First-principles data

r2SCAN+rVV10 run on monoclinic C₁₂H₁₂O₆P₂ (P2₁/c, #14) finished: V_zz(P) = -3.18 ×10²¹ V/m², EFG asymmetry parameter η at the P site = 0.79
DFT (r2SCAN) run on cubic In12 La4 Rh1 (Im-3m, #229) finished: 5s orbital population per In atom (occupied states) = 1.1, centroid of the occupied In 5s PDOS (E_F = 0) = -5.32 eV, 5p orbital population per In atom (occupied states) = 1.9, centroid of the occupied In 5p PDOS (E_F = 0) = -2.56 eV
DFT (r2SCAN) run on CaLaSi3 (Cmcm) finished: width of the hyperbolic frequency range = 0.00 eV, average interband ε₂ between 800 and 2500 nm = 33
DFT (r2SCAN) run on SrPt2Al2 (P4/nmm) finished: mean Bader effective charge Q_B of Sr = 1.42 e, mean Bader effective charge Q_B of Pt = -2.52 e, mean Bader effective charge Q_B of Al = 1.81 e
r2SCAN+U run on orthorhombic Ca1 Cr1 F7 Sr1 (Pnma, #62) finished: energy separation to the next valence band of the same spin = 0.00 eV, energy offset to the valence-band maximum of the other spin channel = 2.04 eV
r2SCAN+U run on orthorhombic Cr1 Cs1 F6 Ga1 (Imma, #74) finished: m_h* (∥ c) = 6.7 mₑ, effective hole mass parallel to b = 11 mₑ, m_h* along a = 16 mₑ
DFT (r2SCAN) run on Zr2CTe (R3m) finished: average volume per atom = 18.2 Å³ per atom
DFT (r2SCAN) run on orthorhombic Al1 Ge1 Y2 (Amm2, #38) finished: minimum aluminum–germanium bond distance d_min = 2.58 Å, minimum yttrium–germanium bond distance d_min = 3.04 Å, minimum yttrium–aluminum bond distance d_min = 3.05 Å